rVV10 predicts that the (001) surface of UMoC2 (Pnma) (16.5 Å film) has a workfunction of 4.93 eV. r2SCAN+D3(BJ) gives the Ti₅In(010) surface (Amm2) (5.9 Å thick) (remark: doubtful: the cells may differ in a second way, such as a distortion that only some of them made, so their differences needn't come from the stated change) a workfunction of 3.92 eV. r²SCAN gives the (311) surface of PtAg3 (Pm-3m) (3.6 Å film) a workfunction of 4.43 eV. vdW-DF3-opt2 gives the Pt₅Cu(110) surface (P4/mmm) (5.8 Å thick) a workfunction of 5.82 eV. PBEsol gives an aluminum-for-molybdenum substitution in a sheet of NbMoS₄ (25% Al-doped, at an in-plane biaxial strain of +4%) a workfunction of 6.10 eV. SCAN+rVV10 gives the SrIr₂Si₂(100) surface (P4/nmm) (8.3 Å thick) a workfunction of 3.88 eV. LDA gives the MgYRh(010) surface (Pnma) (8.1 Å thick) a workfunction of 3.57 eV. PBEsol gives a (010) film of TiW2NbO8 (about 10 Å thick (on the ordered crystal's own axes), with Se for the outermost O) a workfunction of 4.75 eV. N12 gives the CoV(110) surface (Pm3̄m) (12.1 Å thick) a workfunction of 4.29 eV. PBEsol predicts that a thin film exposing the (111) face of Ir₃Rh (thickness ~9 Å, Co replacing the outermost Rh atoms) has a workfunction of 5.54 eV. BEEF-vdW gives the W₂Mo₂Co(010) surface (Cm) (9.4 Å thick) a workfunction of 4.20 eV. PBEsol predicts that the Hf₃RhPd₂Al₃(101̄0) surface (P6̄2m) (12.4 Å thick) has a workfunction of 4.02 eV. r²SCAN gives the (110) surface of Fe6CoPt2Ni (P4mm) (5.8 Å film) a workfunction of 4.80 eV. HSE06 predicts that the Ti₂RuAu(110) surface (P4/mmm) (6.4 Å thick) has a workfunction of 4.37 eV. PBEsol gives a thin film exposing the (112̄0) face of ScVB₄ (thickness: approx. 8 Å) a workfunction of 4.64 eV. PBEsol predicts that a thin film exposing the (0001) face of Au₃Cu (film thickness ca. 12 Å, {0001} surface in the underlying hexagonal setting) has a workfunction of 5.27 eV. HISS predicts that the Pd₅Au₂Zn₂(010) surface (C2/m) (4.0 Å thick) (remark: doubtful) has a workfunction of 5.01 eV. HSE12 predicts that a thin film exposing the (100) face of TaRu₂Ge (slab thickness of about 8 Å, indexed in the ordered cell, Ru atoms nearest the surface replaced with Os) has a workfunction of 4.81 eV. PBEsol+D3 predicts that Sb substituting for Se in a sheet of In2S2Se (25% Sb) (remark: doubtful) has a workfunction of 5.91 eV. HSE06+D3(BJ) predicts that a sheet of Eu3Bi2S4F4 (I4/mmm) (2 layers) has a workfunction of 3.33 eV. PBEsol predicts that the Ti₄GaSn(112̄0) surface (P6̄m2) (4.6 Å thick) has a workfunction of 4.32 eV. HSE06 predicts that the (100) surface of Y2IrSi2 (P4/mbm) (6.4 Å film) has a workfunction of 3.45 eV. r²SCAN gives a neutral selenium vacancy (next to 1 Mo and 2 Nb) in a sheet of NbMo₂Se₆ (supercell of 27 atoms) (remark: doubtful) a workfunction of 5.49 eV. HSE06 predicts that the ScPt₂Zn(112̄0) surface (P6₃/mmc) (10.6 Å thick) has a workfunction of 4.35 eV. r²SCAN gives the Ti₃Pt₂NiSi₃(100) surface (Imm2) (8.1 Å thick) a workfunction of 4.16 eV. PBEsol predicts that the Hf₂Pt₂GaBi(110) surface (I4̄2d) (8.9 Å thick) has a workfunction of 4.13 eV. PBEsol gives the Ti₄Ru(112̄0) surface (R3̄m) (4.4 Å thick) a workfunction of 4.23 eV. LDA gives a neutral S vacancy (site 1 of 5) in a sheet of Sn4GeS5Se5 (30-atom cell) (remark: doubtful) a workfunction of 5.59 eV. PBEsol gives the V₅MnFe₄(110) surface (P4/mmm) (6.0 Å thick) a workfunction of 4.76 eV. r²SCAN gives a (110) film of TiNbVIr (about 13 Å thick, with Pt for the outermost Ir) a workfunction of 4.44 eV. MVS gives a thin film exposing the (001) face of Ba₂PdGa₂ (slab thickness of about 11 Å, indexed in the ordered cell, Ga atoms nearest the surface replaced with Cd) (remark: doubtful: the run may have ended in a false, metastable or unconverged electronic or spin state) a workfunction of 2.67 eV. HSE06 gives the Y₂PTe(112̄0) surface (R3̄m) (4.1 Å thick) a workfunction of 2.92 eV.